{"formula": "V3GaN", "sg": "Cmcm", "case": "neutral V vacancy (site 1 of 2), 30-atom cell", "xc": "r2SCAN+D3(BJ)", "density of states within about 0.4 eV of the Fermi level [states/eV per atom]": 0.686}